First-principles data

LDA+U run on VGaF6 (space group R-3) finished: net magnetization = 0.25 μB per atom